## BaGaSn3 (I4mm, tetragonal)
r²SCAN results
worst-axis ρ0λ: 132 ×10⁻¹⁶ Ω m²

## CeCo4B (P6/mmm)
r²SCAN results
worst-axis ρ0λ: 19.4 ×10⁻¹⁶ Ω m²
transport spin polarization Pt: 57 %

## PtCuAu (Cmcm)
r²SCAN results
worst-axis ρ0λ: 10.5 ×10⁻¹⁶ Ω m²

## Sc6Ru5Sb (Immm, orthorhombic)
r²SCAN results
worst-axis ρ0λ: 37.3 ×10⁻¹⁶ Ω m²

## ordered CaSn0.5Ge0.5 (Amm2, orthorhombic)
r²SCAN results
worst-axis ρ0λ: 46.8 ×10⁻¹⁶ Ω m²

## BaSrPdSi3 (Fmmm, orthorhombic)
r²SCAN results
worst-axis ρ0λ: 69.2 ×10⁻¹⁶ Ω m²

## MgCrB4 (I-4m2, tetragonal)
r²SCAN results
worst-axis ρ0λ: 87.0 ×10⁻¹⁶ Ω m²

## C14 CeOs2 (P63/mmc)
r²SCAN results
worst-axis ρ0λ: 15.8 ×10⁻¹⁶ Ω m²

## Pt7Al3 (C2/m, monoclinic)
r²SCAN results
worst-axis ρ0λ: 24.7 ×10⁻¹⁶ Ω m²

## Ba3Al2Si3 (Cmcm, orthorhombic)
r²SCAN results
worst-axis ρ0λ: 172 ×10⁻¹⁶ Ω m²

## La2PdSn2 (C2/m, monoclinic)
r²SCAN results
worst-axis ρ0λ: 46.5 ×10⁻¹⁶ Ω m²
transport spin polarization Pt: 16 %

## Sc6Sb3AsSe2 (C2/m)
r²SCAN results
worst-axis ρ0λ: 23.3 ×10⁻¹⁶ Ω m²

## Pd3ZnSb (P21/m)
r²SCAN results
worst-axis ρ0λ: 20.9 ×10⁻¹⁶ Ω m²

## Ca3NiIn3Sn2 (P-62m, hexagonal)
r²SCAN results
worst-axis ρ0λ: 32.7 ×10⁻¹⁶ Ω m²

## SrCaPdAl (R3m, rhombohedral)
r2SCAN+rVV10 results
worst-axis ρ0λ: 19.5 ×10⁻¹⁶ Ω m²

## Ti3Mo2Ir (Cmmm)
r²SCAN results
worst-axis ρ0λ: 8.85 ×10⁻¹⁶ Ω m²

## HfPd5 (C2/m, monoclinic)
r²SCAN results
worst-axis ρ0λ: 22.2 ×10⁻¹⁶ Ω m²

## Sc10Sn3As3 (P-62m)
r²SCAN results
worst-axis ρ0λ: 34.7 ×10⁻¹⁶ Ω m²

## Pd6AuSn (P4/mmm, tetragonal)
r²SCAN results
worst-axis ρ0λ: 11.4 ×10⁻¹⁶ Ω m²

## ScTaCoRu (P4mm, tetragonal)
r²SCAN results
worst-axis ρ0λ: 16.3 ×10⁻¹⁶ Ω m²
transport spin polarization Pt: 51 %

## La2ZrAu3Al4 (P-4m2, tetragonal)
r²SCAN results
worst-axis ρ0λ: 73.9 ×10⁻¹⁶ Ω m²

## Ca3Au7Sn2Ge2 (Imm2, orthorhombic)
r²SCAN results
worst-axis ρ0λ: 27.9 ×10⁻¹⁶ Ω m²

## LaRh2SnGe (P4/nmm, tetragonal)
r²SCAN results
worst-axis ρ0λ: 26.3 ×10⁻¹⁶ Ω m²

## Zr4Rh3Pd (Pm, monoclinic)
r²SCAN results
worst-axis ρ0λ: 17.4 ×10⁻¹⁶ Ω m²